Compound, Space group, Method, Remark, Formation energy [eV per atom]
molybdenum rhenium sulfide MoReS4, P-6m2, PET-OMat-S (machine-learned potential), doubtful: it includes the strain energy of another functional's geometry, -0.56
SbB5N6, P3m1, DFT (LDA), doubtful: it includes the strain energy of another functional's geometry, -0.85
hafnium tungsten oxide HfWO5, Pm, DFT (r2SCAN), -, -2.85
HfW2Ta3N6, Pmm2, DFT (r2SCAN), doubtful: it includes the strain energy of another functional's geometry, -0.79
lanthanum yttrium titanium oxide LaYTi2O6, P4/mmm, DFT (r2SCAN), doubtful: it includes the strain energy of another functional's geometry, -3.41
lithium indium titanium oxide LiInTi2O6, R3, DFT (PBEsol), -, -2.66
CuAu-ordered InGaSb2, P-4m2, MS2, -, -0.10
intermetallic Mn2RhGa, P4/mmm, DFT (PBEsol), -, -0.07
sodium tungsten oxide NaWO2, R-3m, DFT (PBEsol), -, -1.63
ordered PbS0.8Te0.2, I4/m, DFT (PBEsol), -, -0.48
NdAuPb, P-3m1, DFT (PBEsol), -, -0.55
Mg6S3Se2Te, P4/mmm, DFT (PBE), -, -1.19
intermetallic LiCdBi, F-43m, PET-OMat-S (machine-learned potential), -, -0.25
platinum cobalt silicide PtCo3Si4, Amm2, MACE-MPA-0 (machine-learned potential), -, -0.45
Ge2Si9C, P3m1, LAK, doubtful: it includes the strain energy of another functional's geometry, 0.20
cadmium indium carbide Cd2InC, Cmcm, DFT (PBE), -, 0.85